- CoIr5Si3 (I-4m2, no. 119): GGA-PBEsol (remark: doubtful) net magnetization 0.06 μ_B/atom